{"formula": "amorphous InGaZnO4 (cooled at 3 K/ps)", "case": "Zn atom (bonded to 5 O; 3.57 Å from the defect) at interstitial H (charge +1; as a hydroxyl; nearest metals Ga at 2.4 Å, Zn at 2.5 Å, In at 2.9 Å, Zn at 3.0 Å and Ga at 3.3 Å)", "xc": "HSE06 on r²SCAN geometries", "remark": "such values missed their lab check; a learned potential made the glass; the sign means little, as η is near 1", "⁶⁷Zn quadrupolar coupling constant C_Q [MHz]": 19.1}
{"formula": "rhombohedral YOF", "sg": "R-3m", "case": "P on O's site", "xc": "r²SCAN with HSE06 band edges", "remark": "a further charge may be stable; this method missed its lab check", "highest stable charge q [e]": 7}
{"formula": "bare (110) face of GaP", "case": "reaction Sb(CH3)3(g) → Sb(CH3)2* + CH3* (dissociative adsorption; Sb(CH3)2 goes to the P atom and CH3 to the Ga atom) at two bonded surface atoms (bare Ga and bare P), lateral cell size 1.25 nm²", "xc": "RPBE//r²SCAN+rVV10", "remark": "not checked against measurements", "binding energy of the reactant to the surface (negative if bound) [eV]": -0.22, "reaction energy ΔE (separated reactants → product) [eV]": -0.22}
{"formula": "an extra Co atom in amorphous MgSiO3", "case": "charge +1, mean over cells", "xc": "HSE06 on r²SCAN geometries", "remark": "not checked against measurements; a learned potential made the glass", "ΔE‡ for 10 Å migration from the lowest-energy site [eV]": 1.73}
{"formula": "diamond cubic Si", "sg": "Fd-3m", "case": "Se on Si's site next to interstitial Ni, in its lowest form at each charge", "xc": "DD-r²SCAN", "lowest eigenvalue of the elastic dipole tensor in charge state +2, with the Fermi level at the VBM (positive for lattice expansion) [eV]": 5.1, "middle of the three eigenvalues of the elastic dipole P, charge state q = +2, Fermi level pinned at the VBM, P > 0 for expansion [eV]": 5.8, "maximum eigenvalue of the elastic dipole tensor Pij for q = +2 and EF = E_VBM (positive = expansive) [eV]": 9.0}
{"formula": "alpha-Al2O3", "sg": "R-3c", "case": "In on Al's site, net spin 0 μB at charge 0 and 1 μB at charge -1", "xc": "HISS", "remark": "one charge is never the lowest (negative U); from an extrapolated curve; such barriers missed their lab check, and real ones can be far lower", "classical electron trapping barrier from configuration-coordinate potential energy curves, defect charge 0 before capture [eV]": 0.05, "ΔEb for e⁻ capture (Marcus), initial charge state 0 [eV]": 0.06}
{"formula": "TiSi2", "sg": "Cmcm", "case": "B trapped at a vacancy of Si, the lowest of the inequivalent Si sites, B next to 2 Si and 6 Ti", "xc": "r²SCAN", "ħω_min of the three B normal modes (frozen host) [meV]": 42, "B vibrational energy ħω (middle of three modes, frozen host lattice) [meV]": 49, "vibrational quantum hν of B in a rigid host (stiffest of three modes) [meV]": 70}
{"formula": "(10-10)-oriented AlN whose outermost Al atoms each carry one NH2 and whose outermost N atoms each carry one H", "case": "N atom (in C3H10AlN2O; bonded to H, N and Al; accepting an H bond from N) of the adsorbed product of the step N-AlMe(OiPr)* + N2H4 → N-Al(OiPr)(NHNH2)* + CH4 (earlier: AlMe2(OiPr) monomer binds at N-H and loses Me as CH4), adsorption density 1.08 nm⁻²", "xc": "HSE06 ΔSCF on r²SCAN+rVV10 geometries", "remark": "its lab check passed, but had no case like this; the product may have lower forms", "N 1s BE (vs. E_vac of the adsorbate-free surface, one-point calibration to experiment) [eV]": 402.78, "nitrogen 1s core-electron binding energy shift (ΔCEBE) from the same level in the substrate [eV]": 1.84}
{"formula": "atomic O adsorbed as a layer on the Al-terminated (100) face of RuAl", "case": "9.8 × 10¹⁴ O atoms/cm²", "xc": "RPBE on rescaled rev-vdW-DF2 geometries", "remark": "the same calculation in rev-vdW-DF2 missed its lab check on pure metals; the layer reconstructs the surface, and other reconstructions may be lower", "average adsorption energy per O atom relative to H2O(g) − H2(g), negative if exothermic [eV]": -0.68}
{"formula": "bare NiSi(010), in the setting Pnma, whose b is the shortest axis", "case": "C atom (bonded to 2 H, C and Zn) of intact adsorbed ZnEt2, coverage 0.44 per nm²", "xc": "r²SCAN ΔSCF on r²SCAN+rVV10 geometries", "remark": "its lab check passed, but had no case like this; the thin slab distorts; the surface is metastable, as it has a lower form; at best metastable, as a reacted form is lower", "C 1s core-level binding energy relative to EF (calibrated against one experimental peak) [eV]": 283.12}
{"formula": "O vacancy with added N near the interface of SiO2 on the polar faces of GaN", "case": "interface 1, GaN (0001) (Ga face)/amorphous SiO2, d = 0.7 Å into the SiO2", "xc": "TASK", "remark": "one site in one model; one charge is only metastable; the same calculation in HSE06 missed its lab check", "ε(+1/0) − E_VBM, GaN [eV]": -0.06}
{"formula": "zinc-blende SiGe", "case": "vacancy–boron complex (Vac_Si–B_Si), alloy with ordered site occupancy, spin-only moment 1 μ_B at charge state 0, 2 μ_B at charge state -1", "xc": "r²SCAN", "remark": "the spin is unsure; such values missed their lab check", "emission FWHM at 0 K for electron capture in charge state 0 [eV]": 0.07}